First-principles data

## slab model of the orthorhombic Pca21 ZrO2 (100) surface (free-standing, 6 cation layers), spontaneous polarization along c, 1×2 cell, bare surfaces, co-doped with 1 Ta (on Zr) and 1 N (on O) per 51 Å², dopants in the outermost cation plane
r²SCAN on r²SCAN+rVV10 geometries results
remark: not checked against measurements
solution energy (taking up monoclinic TaON and giving off monoclinic ZrO2): -0.061 eV per Ta
change on doping in the vacuum-level step (face near the dopants minus far face): -0.28 eV